DFT results

## MgO (Fm-3m), Ni on Mg's site, in its lowest form at each charge
r2SCAN meta-GGA results
remark: not checked against measurements
charge-state transition level (0/-) referenced to the VBM: 4.87 eV
∂(ε(0/-1) − E_VBM)/∂P: 28 meV/GPa
pressure coefficient of EC − ε(0/-1): 33 meV/GPa

## CuAu-ordered GaAlAs2 (P-4m2), Fe on Al's site, an ordered alloy
r²SCAN with HSE06 band edges results
remark: this method missed its lab check on levels
zero-phonon line for electron capture in charge state 0: 0.93 eV